First-principles data

an additional iridium atom in the amorphous Al<sub>2</sub>O<sub>3</sub> matrix (defect charge +1, E<sub>F</sub> at mid-gap, mean over cells (lowest-energy site in each)) was studied in DD-PBE0 on r²SCAN geometries (remark: not checked against measurements; a learned potential made the glass; the glass settled further in some cells), where its solution energy (atomic Ir reference) equals -2.96 eV.

the reaction AlH3(N(CH3)3)* → AlH2(N(CH3)3)* + H* on Al-terminated θ-CuAl2(001) precovered with 21.9 Cu per nm² (1.46 nm² cell) was studied in optB88-vdW//rev-vdW-DF2 (remark: the same calculation in rev-vdW-DF2 missed its lab check on clean surfaces' barriers; the layer has a lower arrangement that the search missed; the barrier may be far too high, as the path may not begin at the reactant's lowest pose; the surface itself rearranges; counts from the reactant's rearranged layer; the top may be too high, as its layer is in a higher form than the reactant's; the layer is metastable), where its transition-state level on the energy profile, with the gas-phase reactant as zero equals -1.67 eV and its TS energy shift, covered minus clean surface, gas-referenced equals -0.63 eV.

Within LAK on r²SCAN geometries, an O atom (neighbours In at 2.12 Å (which has 5 O), In at 2.15 Å (5 O), In at 2.27 Å (6 O), In at 2.40 Å (5 O); 2.55 Å from the defect) at interstitial H (charge -1; as H on metal; nearest metals In at 1.9 Å, In at 2.0 Å, In at 2.8 Å, In at 3.1 Å and In at 3.4 Å) in amorphous 2:2:1 indium-gallium-zinc oxide (remark: such values missed their lab check; a learned potential made the glass; usually not the lowest form at this charge) is found to have a ¹⁷O quadrupole coupling C_Q (eQV_zz/h) of 2.06 MHz and a η<sub>Q</sub> of 0.87.

The reaction [C2H5O]* + Hf(NMe2)4 → NMe2* + [C2H5O]Hf(NMe2)3 (Hf(NMe2)4 = tetrakis(dimethylamido)hafnium) at a full inhibitor layer of ethanol (bound by EtOH → C2H5O* + ½ H2; 4.7 per nm²) on bare Cu(111) (1.48 nm² cell, gas at 10 Pa) was studied in transition-state theory on r²SCAN+rVV10 (remark: not checked against measurements; from a constrained structure, not a true saddle; the separated products may be too high; with estimated vibrations), where its log10 of the site-normalised net rate (s⁻¹) at 150 °C, parallel reactions not considered equals -5.2, its log10 of the site-normalised net rate (s⁻¹) at 250 °C, parallel reactions not considered equals -5.3 and its log10 of the site-normalised net rate (s⁻¹) at 350 °C, parallel reactions not considered equals -5.3.

lone vanadium atom on a free-standing one-layer 1H-NbS<sub>2</sub> membrane with one missing S atom in the top face (adsorption minimum, atom coming from beneath the sheet) was studied in rev-vdW-DF2 (remark: the same calculation in r2SCAN+rVV10 missed its lab check), where its atom height above the monolayer mid-plane equals -2.12 angstrom.

N at the Σ13 (431) symmetric tilt grain boundary about [-111] in bcc Mo (Γ = 1/1.01 atoms/nm²) was studied in r2SCAN meta-GGA (remark: only its sign was checked against measurements), where its free-surface minus interface segregation energy per solute atom (Rice-Wang, negative = embrittling), with the most stable site on either fracture surface equals -0.94 eV and its change in work of separation per unit area (solute at its most stable site on either fracture surface) equals -0.15 J/m^2.

Within optB88-vdW//rev-vdW-DF2, the reaction C2H4* → 2 CH2* on Si-terminated C54-TiSi2(111) (remark: not checked against measurements) is found to have an energy of reaction with all species adsorbed separately of 0.24 eV.

the gas-phase dissociation Ga(CH2tBu)Cl2 → Ga(CH2tBu)Cl + Cl was studied in PBE0-D3(BJ)//ωB97X-D3(BJ) (remark: not checked against measurements), where its bond dissociation energy (BDE) at 0 K equals 4.30 eV.

Within a mean-field microkinetic model on r²SCAN+rVV10//rev-vdW-DF2 (worse than guessing on published processes), the thermal ALD recipe for Ru on Ru(0001) that doses Ru(COD)(CO)<sub>3</sub>, O<sub>2</sub> and NH<sub>3</sub> in that order (doses: 10 Pa for 2 s then 100 Pa for 10 s then 100 Pa for 10 s, with 5 s purges, cod: 1,5-cyclooctadiene) (remark: this model missed its lab check; the model has no sink for the precursor's carbon, so any that stays limits growth; no sign that the precursor is stable) is found to have a maximum deposition temperature within the ALD window, scanned from 50 to 400 °C of 400 °C.

Within vdW-DF2, atomic H adsorbed on clean Nb(110) (at an adsorbate coverage of 0.81 per square nanometre) (remark: the same calculation in r2SCAN+rVV10 missed its lab check) is found to have an adsorption energy, defined as E(adsorbate/surface) − E(surface) − E(free adsorbate) of -3.20 eV and an adsorption energy using one-half the total energy of free H<sub>2</sub> as the zero of -0.75 eV.

gaseous SbH2F (name: fluorodihydridoantimony) was studied in B2GP-PLYP-D3(BJ)//ωB97X-D3(BJ) (remark: not checked against measurements), where its vertical ionization potential equals 10.27 eV, its IP_ad (cation rearranges during geometry optimization) equals 9.27 eV, its electron affinity E(optimized neutral) − E(optimized anion) equals 0.31 eV and its negative-ion vertical detachment energy equals 1.81 eV.

A Si atom (bonded to 1 H at 1.58 Å, 4 O at 1.71 to 1.89 Å and 1 N at 1.94 Å; bonded to the added H; 2.1 Å into the amorphous SiO2 from the electrode's outer plane) at interstitial H (2.0 Å into the amorphous SiO2 from the electrode's outer plane) in a stack of amorphous SiO<sub>2</sub> sandwiched between TiN(001) electrodes with 1.7 additional O atoms/nm² was studied in r²SCAN ΔSCF (remark: atoms' shifts narrowly missed their lab check; one small model of the interface; the frozen core made Si's shifts 12% too large in test molecules), where its E<sub>B</sub>(Si 2p, with defect) − E<sub>B</sub>(Si 2p, same atom without defect) equals -0.25 eV.